Computed values

## monoclinic ZnLa$_{2}$O$_{4}$ in No. 12, S on the O site (S$_{\mathrm{O}}$) (site 4 of 4), with 4.17% sulfur
PBEsol results
calculated max. energy gap near E$_{F}$: 2.963 eV
calculated HOMO-LUMO gap: 2.963 eV

## Hg2Zn4S5Se in P3m1, Ga substituting for Hg (site 1 of 2), 1 in 6
HSE06 results
remark: doubtful: the k-mesh, or the interpolation on it, may be too coarse
calculated max. energy gap near E$_{F}$: 1.133 eV

## Sn4S3Se5 in P3m1, P substituting for Se (site 2 of 5), 1 in 15
DSH results
remark: doubtful
calculated max. energy gap near E$_{F}$: 0.780 eV
calculated HOMO-LUMO gap: 0.780 eV

## CaNi2P2O8 in R-3
r2SCAN+rVV10 results
calculated max. energy gap near E$_{F}$: 3.199 eV
calculated HOMO-LUMO gap: 3.199 eV